Simulation summary

Formula; Case; Theory; Remark; Mean length of the stretching bonds [Å]
pristine Si(001)(2×1); band of the Ge-H stretch of GeH bonded to three Si (one mode per cell) at the reacting site after the step SiH3CH3(g) → SiH2CH3* + H* (at neighbouring atoms of two dimers in one row (bare Ge and bare Ge)), 2.4 nm² cell; DFT (PBEsol); the product may have lower forms; 1.552